Computed values

When Sc8Si4Te3Se (R-3m) is calculated with vdW-DF3-opt1 (remark: doubtful: it includes the strain energy of another functional's geometry), the energy of mixing from Sc2SiTe and Sc2SiSe in the R-3m structure is 12.58 meV/atom.